First-principles data

1. amorphous oxide of Ga and Zn in the atomic ratio 1:5, Zn atom (neighbours O at 1.91, 1.95 and 2.01 Å; H at 1.66 Å; nearest metal Ga at 2.76 Å; 1.5 Å from the defect) at an O vacancy holding one H (charge +1; as H on metal; the missing O was bonded to 1 Ga and 3 Zn; nearest metals Zn at 1.5 Å, Zn at 2.1 Å, Zn at 2.1 Å, Ga at 2.4 Å and Zn at 3.4 Å): HSE06 ΔSCF on r2SCAN geometries (remark: not checked against measurements; a learned potential made the glass; without the cell's charged background, about 0.2 eV higher per unit of positive charge) Zn 2p core-level binding energy shift relative to the Zn average in the defect-free film 0.71 eV